At the harmonic transition-state theory on r²SCAN+rVV10//rev-vdW-DF2 level, the reaction Al(N(CH3)2)I* → Al(N(CH3)2)* + I* on Al-terminated θ-CuAl2(001) (remark: the same calculation in rev-vdW-DF2 missed its lab check on barriers; the surface itself rearranges) shows a log10 of the forward rate constant in s⁻¹ (200 °C) of 6.0, a log10 of the forward rate constant in s⁻¹ (300 °C) of 7.1, a log10 of the forward rate constant in s⁻¹ (400 °C) of 7.9 and a log10 of the backward rate constant in s⁻¹ (300 °C, per site at unit coverages) of 10.1.
At the ωB97M-V//r²SCAN+rVV10 level, the reaction Sc* + AlCl3(g) → [1 Al in Sc's place]* + ScCl3(g) at a top Sc atom (originally bonded to 5 O) on bare bixbyite Sc2O3(111) (1.67 nm² cell) (remark: not checked against measurements) shows a reaction energy of the conversion of 0.61 eV.
According to DD-r²SCAN, the (S(Si) + Ni(i)) complex in diamond cubic Si (Fd-3m) (μ_tot(q = 0) = 0 μB, μ_tot(q = -1) = 1 μB, q = 0 in a metastable atomic configuration) (remark: it has rearranged away from the named sites; such barriers missed their lab check, and real ones can be far lower) has a Marcus capture barrier (electron capture at charge 0) of 0.29 eV and a Marcus capture barrier (hole capture at charge -1) of 0.92 eV.
According to B2GP-PLYP-D3(BJ)//ωB97X-D3(BJ), dissociative electron capture by gaseous WH2F3 to give WHF3 + H⁻ (remark: not checked against measurements) has a thermochemical threshold energy at 0 K of 1.59 eV.